Calculated properties

crystal	space group	method	remark	magnetic moment [Bohr magnetons per atom]
CrTeCl	P3m1	r2SCAN+rVV10	the magnetic order is undecided	1.00
YSc2ZrN4	R3m	r²SCAN	-	0.00
ThOCl	P4/nmm	r²SCAN	the magnetic order is undecided	0.05
Sc2TcZn	P4/mmm	r²SCAN	-	0.00
Cd2IBr3	Pmn2_1	HSE06+D3	-	0.00
LiNiGe	P4/nmm	r²SCAN	-	0.00
PbAl2Te3	P-3m1	rVV10	-	0.00
Sn2GeBr6	C2/m	r2SCAN+rVV10	-	0.00
Ni2HfTe2	P-3m1	GGA-PBE	-	0.00
CaICl3	Cm	r2SCAN+rVV10	-	0.00
CaGaF5	C2/c	HSE06+D3	-	0.00
NaLiMnSe2	P3m1	r²SCAN	-	0.00
Ca2Ga2O2Se3	P-3m1	optB86b-vdW	-	0.00
lithium cesium molybdate	I-4	r2SCAN+rVV10	-	0.00
Sc3MoAl3Ge2	P-62m	GGA-PBEsol	-	0.00
BaAu2Ga2	I4/mmm	r²SCAN	-	0.00
Ti2O3F2·4H2O	C2/m	r2SCAN+rVV10	-	0.00
SrRu2Sn2	I4/mmm	GGA-PBEsol	-	0.00
TlAgHfTe3	P2_1/m	r²SCAN	-	0.00
LiInTiS4	Imma	r²SCAN	-	0.00
TaNbNF7	Ima2	r2SCAN+rVV10	-	0.00
Mg3Hg2Ga	Pmma	r²SCAN	-	0.00
TlPt2S3	P-3m1	HSE	-	0.00
CsRh2P2	I4/mmm	r²SCAN	-	0.00